Calculated properties

When Se_Sb in half-Heusler RhThSb (1-in-8 replacement) is calculated with DFT (r2SCAN), the lattice constant a is 6.685 Å, the mean distance from the doped site to its 4 nearest neighbours is 3.061 Å and the change in volume per atom is -0.844 %.

When a (11-20)-oriented Ga5PAs3Sb surface (R3m) (film thickness 8.1 Å) is calculated with GAM, the ionization energy is 4.9 eV.